MACE-MPA-0 (machine-learned potential) predicts that GaIn3PSb3 (Pmm2, No. 25) (under biaxial strain of +2.25% in the (001) plane, other dimensions fixed) has a lowest optical phonon at the zone centre (negative if imaginary) of 43.61 cm⁻¹.

RPBE predicts that CuCo (P-6m2, No. 187) has a net moment of 0.80 μB per atom.

DFT (PBE) gives BiAsO4 (I41/a) (+2% biaxial strain in the (001) plane) a mean electron mass of 0.56 electron masses.

DFT (r2SCAN) predicts that Ni6CoFe7 (P4/mmm, No. 123) has a density of states within about 0.4 eV of the Fermi level of 0.616 states/eV per atom, a spin polarisation near the Fermi level of -58.89 % and a largest spin moment on one atom of 2.861 μB.

SCAN gives CsPbI2Br (Pmmm) (started as Pmmm) (remark: doubtful: it includes the strain energy of another functional's geometry) an energy of formation of -1.33 eV per atom.

PBE0@PBE gives Nb2ZnCdS7 (C2, No. 5) ((001) in-plane biaxial strain of -1.5%) a theoretical band gap of 2.28 eV.

GFN1-xTB (tight binding) predicts that In2AlP2As (I-4m2) has an elastic constant C44 of 26.45 GPa, a Poisson's ratio (Hill average) of 0.345, a Vickers hardness (empirical estimate) of 3.430 GPa, a longitudinal speed of sound in a polycrystal of 4.669 km/s, a transverse speed of sound in a polycrystal of 2.273 km/s and an elastic Debye temperature of 260.8 K.

HSE06@PBE gives a sheet of SnSSe (-2.4% uniaxial strain along a shortest lattice vector) (remark: doubtful) an ionization potential of 6.67 eV.

DFT (PBEsol) predicts that W2Ti (I4/mmm, No. 139) has a density of 14.73 g/cm³, a mean distance to the nearest neighbour of 2.699 Å, a lattice constant a of 3.140 Å, a lattice constant c of 9.500 Å and a mean distance from the Ti site to its 8 nearest neighbours of 2.757 Å.

PET-OMat-S (machine-learned potential) gives In4Al2P3Sb3 (Cm) (+3.6% uniaxial strain along [100], other dimensions held) an energy relative to the unstrained cell of 9.212 meV/atom and a uniaxial stress, positive in tension of 2.770 GPa.

DFT (PBE) predicts that FeCo2Ni (P3m1) (on the lattice of IrCo2Ni) has a Drude plasma energy (along c) of 5.061 eV, a resistivity times mean free path, ρλ (mean over directions) of 8.193 10⁻¹⁶ Ω m², a resistivity times mean free path, ρλ (in the basal plane) of 7.208 10⁻¹⁶ Ω m² and a resistivity times mean free path, ρλ (along c) of 11.27 10⁻¹⁶ Ω m².

MACE-MPA-0 (machine-learned potential) gives NbTi2N3 (C2/m, No. 12) a volume of 10.0 Å³ per atom.

SevenNet-l3i5 (machine-learned potential) predicts that rhombohedral Bi (R-3m) (remark: without LO-TO splitting) has a top optical phonon of 109 cm⁻¹. Measurements on it find a highest zone-centre phonon of 100 cm⁻¹ (rhombohedral, inelastic neutron scattering).

DFT (PBE) gives LuLaNa2S4 (C2/m, No. 12) an energy of formation of -1.84 eV per atom.

HSE06@PBE predicts that Al3InCd2O8 (Cm, No. 8) has a theoretical smallest direct gap of 2.788 eV.

revPBE predicts that RuCo2NiSi8 (C2/m) (+1% biaxial strain in the (010) plane, other dimensions held) (remark: doubtful: the average over energy may be far from the value at the Fermi level itself, and can even change the other way) has a density of states within about 0.4 eV of the Fermi level of 0.405 states/eV per atom.

TASK gives ZnCdSSe (P3m1, No. 156) ((0001) in-plane biaxial strain of +1.5%) a hole mass (harmonic mean over directions) of 0.489 m_e.

MACE-MPA-0 (machine-learned potential) predicts that In2GaPSb2 (Imm2) has a volume of 30.5 Å³ per atom.

DFT (PBEsol) gives HgS (P63mc) (+1.5% biaxial strain in the (0001) plane) a lattice constant a of 4.228 Å, a lattice constant c of 13.41 Å, a density of 7.445 g/cm³, a mean distance to the nearest neighbour of 2.563 Å, a shortest distance from Hg to its first shell of neighbours of 2.563 Å and a longest distance from Hg to its first shell of neighbours of 2.572 Å. As measured, unstrained HgS (phase not stated) has a density of 8.1 g/cm³.

DFT (LDA) predicts that TaAlCaSrO6 (F-43m, No. 216) (cell parameters taken from SrCaFeTaO6) has a theoretical smallest direct gap of 3.404 eV.

DFT (PBE) predicts that AlGa2P3 (I-4m2, No. 119) (under 2 GPa) has a volume of 20.4 Å³ per atom.

PBE+D3(BJ) predicts that w-aluminum nitride has a hole mass (harmonic mean over directions) of 0.652 m_e.

DFT (PBE) gives GeCSe4 (C2, No. 5) a volume of 27.1 Å³ per atom.

LDA (VWN) gives ScGe2InTe5 (P3m1, No. 156) (remark: doubtful) a density of states within about 0.2 eV of the Fermi level of 0.151 states/eV per atom.